Computed values

Within DFT (PBEsol), Ba3La3LuO9 [R3] is found to have a CBM effective mass of 0.50 mₑ. ordered Ba$_{0.5}$Sr$_{0.5}$ZrO$_3$ [#160] was studied in hybrid DFT (HSE06) (remark: doubtful: the result may have an error that comes from the set-up or the analysis), where its CBM effective mass equals 0.59 mₑ.